Simulation summary

compound & space group & system & theory & remark & result & experimental value \\
\hline
ScBP₂ & P-3m1, #164 & at 7.5 GPa & PBEsol & - & density of states within about 0.2 eV of the Fermi level 0.276 states/eV per atom & - \\
bct Sn & I4/mmm & started as Immm & optB88-vdW & - & density of states within about 0.2 eV of the Fermi level 0.536 states/eV per atom; mean Fermi velocity 15.08 10⁵ m/s & - \\
RuPb2 & P42/mnm & - & PBEsol & doubtful & density of states within about 0.2 eV of the Fermi level 0.366 states/eV per atom & - \\
γ-titanium monohydride & P4₂/mmc, #131 & +1.5% biaxial strain in the (001) plane & r2SCAN & - & density of states within about 0.2 eV of the Fermi level 0.493 states/eV per atom; mean Fermi velocity 2.787 10⁵ m/s & - \\
Y3ScCu4 & Im-3m & -3% biaxial strain in the (001) plane & r2SCAN & - & density of states within about 0.2 eV of the Fermi level 0.564 states/eV per atom; mean in-plane stress, positive in tension -3.706 GPa & - \\
hcp Cd & P63/mmc & - & PBE & - & density of states within about 0.2 eV of the Fermi level 0.274 states/eV per atom; mean Fermi velocity 12.10 10⁵ m/s; Drude plasma energy (mean over directions) 8.100 eV; Drude plasma energy (in the basal plane) 7.795 eV; Drude plasma energy (along c) 8.678 eV; resistivity times mean free path, ρλ (mean over directions) 10.74 10⁻¹⁶ Ω m² & - \\
Mn₃Al & I4/mmm, #139 & +2% biaxial strain in the (001) plane, other dimensions held & r2SCAN & - & density of states within about 0.2 eV of the Fermi level 0.602 states/eV per atom; mean Fermi velocity 2.784 10⁵ m/s; spin polarisation near the Fermi level -54.54 %; largest spin moment on one atom 3.782 μB & - \\
Sc₂YN₃ & I4/mmm, #139 & - & LDA & - & density of states within about 0.2 eV of the Fermi level 0.031 states/eV per atom & - \\
Pd₆GeSi₂ & P-62m, #189 & - & r2SCAN & - & density of states within about 0.2 eV of the Fermi level 0.202 states/eV per atom & - \\
Cr₂AlB₂ MAB phase & - & - & r2SCAN & - & density of states within about 0.2 eV of the Fermi level 0.496 states/eV per atom & - \\
Ti₄InAlN₂ & P-6m2, #187 & -2.4% biaxial strain in the (11-20) plane & LDA & - & density of states within about 0.2 eV of the Fermi level 0.466 states/eV per atom & - \\
face-centered cubic palladium & - & - & PBE & - & density of states within about 0.2 eV of the Fermi level 2.110 states/eV per atom; mean Fermi velocity 2.949 10⁵ m/s; shear modulus (Hill average) 39.67 GPa; Young's modulus (Hill average) 110.4 GPa; elastic constant C11 193.7 GPa; elastic constant C12 156.8 GPa & shear modulus 43.6 GPa (fcc), Young's modulus 115 GPa, C11 224 GPa (fcc), C12 173 GPa (single crystal, 298 K) \\